Computed values

| crystal | symmetry | case | functional | remark | bulk modulus [GPa] | experiment |
|---|---|---|---|---|---|---|
| In6As5Sb | P3m1, trigonal | - | MACE-MPA-0+D3(BJ) (machine-learned potential) | - | 54 | - |
| ZrPdSi | P63mc, hexagonal | - | DFT-PBEsol | - | 161 | - |
| Mg3CrO6 | R3, rhombohedral | - | MACE-MPA-0 (machine-learned potential) | - | 122 | - |
| CoPt2Ni5 | I4/mmm, tetragonal | - | EAM (force field) | - | 183 | - |
| V4PbC2As | P-6m2, hexagonal | lattice parameters set to V4GaC2As values | DFT-PBEsol | - | 270 | - |
| Mn2Mo3Pt2Ni3 | P4/mmm, tetragonal | lattice parameters set to Mn2Fe3Pt2Ni3 values | DFT-r2SCAN | doubtful | 292 | - |
| Mg4GaPb5 | P4/mmm, tetragonal | - | SevenNet-0 (machine-learned potential) | - | 39 | - |
| In2CrTeO8 | Cmmm, orthorhombic | - | PET-OMat-S (machine-learned potential) | - | 155 | - |
| NaCl-type BaO | - | - | DFT (LDA) | - | 85 | bulk modulus = 66.2 GPa (halite, 298 K, isothermal, K' fixed at 5.7) |
| Co2Ni2GeSi | P4mm | on the lattice of Pt2Ni2GeSi | DFT-PBEsol | - | 98 | - |
| Rb2AsSnH | P21/m, monoclinic | - | PET-MAD-S 1.6 (machine-learned potential) | - | 19 | - |
| SnTe2 | Fd-3m, cubic | - | SevenNet-l3i5 (machine-learned potential) | - | 17 | - |